DFT results

[r²SCAN] As substituting for Si at the metastable form of the coincidence interface of tetragonal MoSi2(110) with O-terminated α-quartz SiO2(0001), substituting for Si 0.8 Å from the interface plane, one solute atom per 1.59 nm², matched at 9:7 surface cells, rotated by 19°, SiO2 strained by 4.4% and 4% (remark: not checked against measurements; an idealized interface, with no sites tried inside the SiO2; the partner has distorted; the clean interface may be only metastable; may not be fully relaxed; the host has moments that may be an artifact): energy of the segregated solute minus that of the solute on a substitutional site in bulk MoSi2 = -0.80 eV
[RPBE] Ru_Si at the coincidence interface of tetragonal MoSi2(110) with 3C-SiC(111) terminated by Si, solute coverage 1 atom per 0.71 nm², 4:9 coincidence cell, 0.1° rotation, SiC strained -2% and -2.3% (remark: not checked against measurements; an idealized interface, with no sites tried inside the SiC): impurity segregation energy at the most favourable site with respect to a substitutional lattice site in bulk MoSi2 (negative = exothermic) = -2.87 eV